{"formula": "NaGaPaCl6", "sg": "P-31c", "xc": "DFT-HSE06", "theoretical smallest direct gap [eV]": 3.39}
{"formula": "Ni2Te", "sg": "P-3m1", "xc": "r²SCAN+rVV10", "Bader volume averaged over Ni sites [Å3]": 11.5, "Bader volume averaged over Te sites [Å3]": 28.0}
{"formula": "Ba5Si2Bi", "sg": "I4/mcm", "xc": "DFT-r2SCAN", "principal EFG component V_zz at the Si site [×10²¹ V/m²]": 3.44, "Si quadrupolar asymmetry parameter η_Q": 0.10, "principal EFG component V_zz at the Bi site [×10²¹ V/m²]": 17.8, "Bi quadrupolar asymmetry parameter η_Q": 0.00, "magnitude of the Bi quadrupole coupling constant [MHz]": 182, "highest zero-field quadrupole resonance frequency of the Bi nuclei [MHz]": 30.3}
{"formula": "Fe5O2F8", "sg": "P21", "xc": "r²SCAN+U", "elastic tensor component C46 [GPa]": -22.8}